Task: estimate the r2SCAN+rVV10 result for the reaction Mn* + 2 Cl* + 2 NMe3(g) → Mn vacancy + MnCl2(NMe3)2(g) at a top Mn atom (originally bonded to 5 Cl) on MnCl<sub>2</sub>(10-14) (1.58 nm² cell) (remark: not checked against measurements).
Answer: overall reaction energy per atom removed 0.48 eV

Task: estimate the RPBE//r2SCAN+rVV10 result for the etch reaction Fe(s) + CH3COOH(g) → Fe(CH3COO)(g) + 0.5 H2(g) of bulk-phase Fe (space group Im-3m) (remark: only r2SCAN+rVV10 has a lab check's verdict).
Answer: overall reaction energy per atom removed 3.28 eV

Q: What does HSE06-D3(BJ)//r2SCAN+rVV10 give for the etch reaction ScF3(s) + Hacnac(g) → ScF2(acnac)(g) + HF(g) (acnac = 4-iminopent-2-en-2-olate) of ScF<sub>3</sub> in its bulk form (space group Pm-3m) (remark: only r2SCAN+rVV10 has a lab check's verdict)?
A: The overall reaction energy per atom removed is 3.05 eV.

Q: What does rev-vdW-DF2//r2SCAN+rVV10 give for the reaction Hf* + 4 Cl* + 3 NH3(g) → Hf vacancy + HfCl(NH2)3(g) + 3 HCl(g) at a top Hf atom (originally bonded to 4 O and 3 Cl) on m-HfO<sub>2</sub>(-111) chlorinated to 9.2 Cl per nm² (1.31 nm² cell) (remark: r2SCAN+rVV10 missed its lab check on which materials etch; includes the strain of a crowded layer; may include a rearrangement of the surface)?
A: The overall reaction energy per atom removed is 3.61 eV.

Q: What does RPBE//r2SCAN+rVV10 give for the etch reaction 1/2 Sc2O3(s) + 3 Hhfac(g) → Sc(hfac)3(g) + 1.5 H2O(g) of Sc<sub>2</sub>O<sub>3</sub> in its bulk form (space group Ia-3) (remark: only r2SCAN+rVV10 has a lab check's verdict; the last uptake includes an O atom's return to its site)?
A: The overall reaction energy per atom removed is -0.78 eV.

Q: What does r2SCAN+rVV10 give for the reaction La* + 3 F* + 3 CF3COOH(g) → La vacancy + La(CF3COO)3(g) + 3 HF(g) at a top La atom (originally bonded to 9 F) on LaF3(0001) (1.33 nm² cell) (remark: this method missed its lab check on which materials etch)?
A: The overall reaction energy per atom removed is 5.94 eV.

Q: What does rev-vdW-DF2//r2SCAN+rVV10 give for the reaction Ti* + 4 F* + 2 H(Me2amd)(g) → Ti vacancy + TiF2(Me2amd)2(g) + 2 HF(g) (Me2amd = N,N'-dimethylacetamidinate) at a top Ti atom (originally bonded to 4 O and 2 F) on fluorinated anatase TiO<sub>2</sub>(101), with 10.3 F per nm² (1.16 nm² cell) (remark: r2SCAN+rVV10 missed its lab check on which materials etch)?
A: The overall reaction energy per atom removed is 3.88 eV.

Q: What does ωB97M-V//r2SCAN+rVV10 give for the reaction Ag* + Cl* + Hhfac(g) → Ag vacancy + Ag(hfac)(g) + HCl(g) at a top Ag atom (originally bonded to 4 Cl) on AgCl(100) (1.81 nm² cell) (remark: r2SCAN+rVV10 missed its lab check on which materials etch; the whole slab distorted, so it may not be the real surface)?
A: The overall reaction energy per atom removed is 3.42 eV.